Computed values

C₂H₅(ads) → CH₃(ads) + CH₂(ads) on RhSi(011) with Si termination, MnP structure type, axes b < a < c by optB88-vdW//rev-vdW-DF2 (remark: not checked against measurements) -> reaction energy for separately adsorbed reactants and products 0.31 eV
MoSi₂ (space group I4/mmm, No. 139), free-standing [100] nanowire (d = 0.56 nm), Mo₂Si₄ per period, 6 atoms in total by r2SCAN (remark: partly reconstructed from the ideal cut) -> mean bond-length relaxation (d_relaxed − d_ideal)/d_ideal from the ideal cut 0.4 %, maximum internuclear distance across the wire 4.8 angstrom
Co(0001) (clean surface), surface Co atom (bonded to 9 Co, and to O of the adsorbate; 0.2 Å above the adsorbate-free surface's top heavy atom; one of 6 alike) beside reacted MeSO3H (split into CH3O2S (on Co) and OH (on Co)), surface concentration Γ = 1.19 nm⁻² by r²SCAN ΔSCF on r²SCAN+rVV10 geometries (remark: its lab check passed, but had no case like this; other products may be lower; about the mean of a spin-split line) -> EB(Co 2p3/2) − EB(substrate Co 2p3/2) -0.14 eV, initial-state contribution to the Co 2p3/2 core-level shift relative to the substrate peak -0.14 eV, core-hole screening contribution to the Co 2p3/2 BE shift relative to the substrate signal 0.00 eV
otherwise clean, siloxane-terminated (0001) surface of α-quartz SiO₂ at an adsorbed HBr coverage of 4.9 nm⁻², lateral cell area of 1.44 nm² by r²SCAN+rVV10 (remark: a rebuilt layer, which a real surface needn't reach; from a provisional projection) -> mean ICOHP of the intact O–Si back bonds before modification, for surface O bonded to 1 H of the added atoms -9.01 eV, mean ICOHP of remaining oxygen–silicon back bonds after the modification at surface O attached to 1 added H -9.13 eV